Computed values

Compound, Symmetry, Case, Theory, Remark, "Lowest resonance frequency of phonon scattering from scattering phase shifts, sharp and broad resonances alike [THz]"
cubic boron monoarsenide, "F-43m, #216", "magnesium-for-boron substitution, charge -1", r2SCAN + T-matrix, not checked against measurements, 3.3
alpha-germanium, -, "zinc in an interstitial position, neutral", HSE06 (partly with r2SCAN force constants) + T-matrix, "not checked against measurements; from a small supercell, whose images affect the defect strongly", 1.8